{"formula": "Mo1 O12 W3", "sg": "Pm, No. 6", "case": "+1.6% (001) biaxial strain, out-of-plane dimension fixed", "xc": "hybrid DFT (HSE06)", "remark": "doubtful: two programs disagree under PBEsol", "shortest distance from W to its first shell of neighbours [Å]": 1.737, "longest distance from W to its first shell of neighbours [Å]": 2.254}
{"formula": "O8 Ta2 W1", "sg": "Cm, No. 8", "case": "(001) biaxial strain, ε = +2.25%", "xc": "DFT-PBEsol", "remark": "doubtful", "shortest distance from W to its first shell of neighbours [Å]": 1.783, "longest distance from W to its first shell of neighbours [Å]": 2.070}
{"formula": "W2SO5", "sg": "P4mm", "case": "+1.5% biaxial strain in the (110) plane, other dimensions held", "xc": "hybrid DFT (HSE06)", "remark": "doubtful: two programs disagree under PBEsol", "shortest distance from W to its first shell of neighbours [Å]": 1.681}
{"formula": "Bi2 O6 W1", "sg": "Aea2, No. 41", "case": "at p = 4 GPa", "xc": "DFT (r2SCAN)", "remark": "doubtful: two programs disagree under PBEsol", "shortest distance from W to its first shell of neighbours [Å]": 1.797}
{"formula": "Cl2 O2 W1", "sg": "Pmc21, No. 26", "case": "(100) biaxial strain, ε = -3%", "xc": "r2SCAN+rVV10", "remark": "doubtful", "shortest distance from W to its first shell of neighbours [Å]": 1.752, "longest distance from W to its first shell of neighbours [Å]": 1.785}